Simulation summary

hydroxylated m-HfO2(-111) with terminal and bridging OH coverages of 2.3 and 2.3 nm⁻², surface Hf atom (bonded to 6 O, and to F of the adsorbate; 1.5 Å below the adsorbate-free surface's top heavy atom) beside reacted SF4 (split into F3S (on O) and F (on Hf)), at a coverage of 0.76/nm² by HSE06 ΔSCF on r2SCAN+rVV10 geometries (remark: its lab check passed, but had no case like this; its calibration, in a metal, may not carry over; other products may be lower; less sure for a transition metal in a compound) → Hf 4f7/2 BE (vs. E_vac of the adsorbate-free surface, one-point calibration to experiment) 21.37 eV